Calculations on the reaction Ru(CH2CHCH2)2(cod)(g) + 3/2 (CH3)3CNH2(g) → Ru(s) + 37/6 CH3CHCH2(g) + 3/2 HCN(g) (cod: 1,5-cyclooctadiene) with rev-vdW-DF2 (remark: this method missed its lab check, putting depositions too far uphill) yield a reaction energy from total electronic energies of 3.78 eV, a reaction Gibbs energy at 200 °C with all gaseous species at partial pressures of 1 bar of -1.68 eV, a reaction Gibbs energy at 300 °C with all gaseous species at partial pressures of 1 bar of -2.70 eV and a reaction Gibbs energy at 400 °C with all gaseous species at partial pressures of 1 bar of -3.72 eV.
With rev-vdW-DF2, we obtain for the reaction MoO2(acac)2(g) + 6 SiH(CH3)3(g) → Mo(s) + 6 Si(CH3)3(OH)(g) + 5/2 CHCCCH(g) + 9/2 H2(g) (acac: acetylacetonate) (remark: this method missed its lab check, putting depositions too far uphill) a reaction energy from total electronic energies of 6.82 eV, a reaction Gibbs energy at 200 °C with all gaseous species at partial pressures of 1 bar of 1.51 eV, a reaction Gibbs energy at 300 °C with all gaseous species at partial pressures of 1 bar of 0.56 eV and a reaction Gibbs energy at 400 °C with all gaseous species at partial pressures of 1 bar of -0.42 eV.
With RPBE//rev-vdW-DF2, we obtain for the reaction Rh(C2H4)2Cp(g) + 23/2 H2(g) → Rh(s) + 9 CH4(g) (remark: this method missed its lab check, putting depositions too far uphill) a reaction energy from total electronic energies of -11.36 eV, a reaction Gibbs energy at 200 °C with all gaseous species at partial pressures of 1 bar of -8.05 eV, a reaction Gibbs energy at 300 °C with all gaseous species at partial pressures of 1 bar of -7.71 eV and a reaction Gibbs energy at 400 °C with all gaseous species at partial pressures of 1 bar of -7.34 eV.